Mo in Im3̄m, no. 229, Ru_Mo + N_i defect complex, 108 atoms in the defect-free supercell
functional: r²SCAN
remark: not checked against measurements; the interaction reaches far, so further shells and periodic images may matter; only an order of magnitude, with no vibrational entropy
common logarithm of the equilibrium pair formation constant at 100 °C (pairs over the product of unbound solutes, each normalised per host atom, at infinite dilution): 3.7
common logarithm of the equilibrium pair formation constant at 400 °C (pairs over the product of unbound solutes, each normalised per host atom, at infinite dilution): 2.4

Cu in Fm-3m, Mn-O pair (Mn on Cu's site and interstitial O), 108-site supercell
functional: RPBE on rescaled r²SCAN geometries
remark: not checked against measurements; only an order of magnitude, with no vibrational entropy
common logarithm of the equilibrium pair formation constant at 100 °C (pairs over the product of unbound solutes, each normalised per host atom, at infinite dilution): 7.3
common logarithm of the equilibrium pair formation constant at 400 °C (pairs over the product of unbound solutes, each normalised per host atom, at infinite dilution): 4.4